compound & case & theory & shortest Al(adsorbate)-S(surface) bond length [Å] \\
\hline
AlMe2(OiPr) adsorbed on a free monolayer of WS2 & coverage 0.72 per nm², intact & r2SCAN+rVV10 & 2.88 \\